According to r2SCAN+rVV10, Zn substituting for Co in Co4SnSb12 (Im-3) (1 in 8) has an average DOS within approximately ±0.4 eV of the Fermi level of 0.372 states/eV per atom.

At the BEEF-vdW level, monoclinic PtIn$_{5}$(100) (No. 11) (8.3-Å-thick slab) shows a work function of 4.19 eV.

At the MS-PBEl level, a neutral Sc interstitial (Sc$_{\mathrm{i}}$) in tetragonal Sc$_{2}$Pt$_{4}$AlSi$_{3}$ (No. 115) (supercell of 40 atoms) shows an average DOS within approximately ±0.4 eV of the Fermi level of 0.497 states/eV per atom.

At the r2SCAN level, monoclinic Ca$_{2}$Sb$_{2}$O$_{2}$Se$_{3}$ (No. 12) shows a mean atomic volume of 22.1 Å3/atom.

According to LDA (VWN), cubic CrIr$_{3}$(111) (No. 221) (8.7-Å-thick slab) has a magnetization M of 0.19 μB per atom.

According to HSE06, a neutral Pt vacancy (V$_{\mathrm{Pt}}$) (next to 1 Ni, 8 Pt and 3 Zn) in orthorhombic Pt$_{6}$NiZn$_{2}$ (No. 69) (27-atom cell, μ$_{i}$ = μ$_{i}$(pure element)) (remark: doubtful: it includes the strain energy of another functional's geometry) has an E$_{f}$ of 1.52 eV.

According to MS0, trigonal CaGeSeO$_{6}$(11$\bar{2}$0) (No. 149) (4.9-Å-thick slab) (remark: doubtful: it includes the strain energy of another functional's geometry) has a surface energy per unit area of 0.84 J m-2.

At the HSE06 level, hexagonal VW$_{3}$B$_{8}$ (No. 191) (remark: doubtful: it includes the strain energy of another functional's geometry) shows an enthalpy of mixing ΔH$_{mix}$ from the P6/mmm end members VB$_{2}$ and WB$_{2}$ of 7.544 meV atom⁻¹.

According to r2SCAN+D3(BJ), rhombohedral Cs$_{4}$MgAsP (No. 160) (remark: doubtful: it includes the strain energy of another functional's geometry) has an enthalpy of mixing ΔH$_{mix}$ from the R$\bar{3}$m end members Cs$_{4}$MgAs$_{2}$ and Cs$_{4}$MgP$_{2}$ of 0.625 meV atom⁻¹.

At the r2SCAN level, monoclinic Zr$_{2}$PdSe$_{6}$ (No. 12) shows a minimum interatomic distance of 2.414 Å.

According to r2SCAN, monoclinic Sc$_{6}$Fe$_{3}$Zn$_{3}$BC$_{2}$ (No. 12) has a mean atomic volume of 15.3 Å3/atom.

According to r2SCAN, orthorhombic Fe$_{25}$Ir$_{2}$ (No. 71) (pair in the close arrangement) has an average DOS within approximately ±0.4 eV of the Fermi level of 0.880 states/eV per atom, a spin polarization around the Fermi energy of -55.58 % and a maximum atom-resolved spin moment of 2.727 μ_B.

At the r2SCAN+D3(BJ) level, triclinic HfZrIBr$_{3}$Cl$_{2}$ (No. 1) shows a ρ of 4.709 g/cc, a mean nearest-neighbour distance of 2.616 Å, a unit-cell parameter a of 6.183 Å, a lattice parameter b of 6.718 Å, a lattice constant c of 6.745 Å and an avg. distance from I to its 2 NNs of 2.854 Å.

According to r2SCAN, a neutral Si vacancy (V$_{\mathrm{Si}}$) (site 3 of 7) in orthorhombic Si$_{13}$C (No. 44) (in the carbon-rich limit, using a cell of 28 atoms) has an E$_{f}$ of 4.03 eV.

According to LDA, Sb substituting for As (site 4 of 7) in In8PAs7 (Cm) (1 in 21) has a theoretical energy gap between occupied and unoccupied states of 0.000 eV.

According to rVV10, Fe substituting for Hg (Fe$_{\mathrm{Hg}}$) in orthorhombic mercuric oxide (1 in every 16 substituted) has a substitution energy E$_{sub}$ of -0.95 eV.

According to PBEsol, C substituting for P (C$_{\mathrm{P}}$) (next to 3 Al and 1 Ga) in monoclinic Ga$_{5}$Al$_{3}$N$_{6}$P$_{2}$ (No. 8) (1 in every 4 substituted) has a substitution energy E$_{sub}$ of 0.23 eV.

At the MEAM (force field) level, rhombohedral Cr$_{3}$Fe (No. 166) shows a mean atomic volume of 11.9 Å3/atom.

At the r2SCAN level, rhombohedral Ga$_{2}$AlBAs$_{4}$ (No. 160) shows a CBM effective mass of 0.11 m_0.

According to HSE03, ilmenite-type sodium manganese trichloride has a magnetization M of 1.00 μB per atom.

According to HSE06, N substituting for O (N$_{\mathrm{O}}$) (6-fold site) in tetragonal BaLaFeNbO$_{6}$ (No. 82) (1 in every 24 substituted) has a net spin magnetisation per cell of 17 μ_B and a maximum atom-resolved spin moment of 4.130 μ_B.

According to HSE06, monoclinic Ag$_{4}$CuAl$_{3}$(110) (No. 10) (9.8-Å-thick slab) has a work function of 4.53 eV.

According to r2SCAN, Mo substituting for Ta (Mo$_{\mathrm{Ta}}$) (site 2 of 2) in triclinic Ta$_{3}$Ti$_{2}$VC$_{6}$ (No. 2) (1 in every 6 substituted) has a unit-cell parameter a of 3.093 Å, a lattice parameter b of 5.340 Å, a lattice constant c of 8.141 Å, a doped-site bond distance d$_{avg}$, averaged over the 6 nearest neighbours of 2.194 Å and a change in cell volume per atom of -0.730 %.

At the HSE06 level, hcp aluminum shows an average DOS within approximately ±0.4 eV of the Fermi level of 0.361 states/eV per atom.